First-principles data

PW91 gives HfZrNbN3 [Imm2] (+1.6% biaxial strain in the (001) plane) a density of states within about 0.2 eV of the Fermi level of 0.350 states/eV per atom.
LDA gives Cr2Fe2C [P4/mmm] (remark: doubtful: the average over energy may be far from the value at the Fermi level itself, and can even change the other way) a density of states within about 0.2 eV of the Fermi level of 0.898 states/eV per atom.
MS2 gives Sc3BTl [Pm-3m] a density of states within about 0.2 eV of the Fermi level of 0.795 states/eV per atom.
GGA-PBEsol predicts that SbGa3P4 [R3m] has a density of states within about 0.2 eV of the Fermi level of 0.338 states/eV per atom.